First-principles data

crystal & symmetry & case & functional & magnetic moment [μ_B/atom] \\
\hline
Bi$_{2}$Mn$_{3}$Sr$_{2}$O$_{2}$ & I4/mmm, tetragonal & spins alternating (100) planes & PBEsol & 0.0 \\
CdGdAsO & P4/nmm, tetragonal & - & r2SCANh & 1.8 \\